Simulation summary

Task: estimate the r²SCAN+rVV10 result for SrEu7Er8Te16 (#166).
Answer: shear modulus 32 GPa and Young's modulus 81 GPa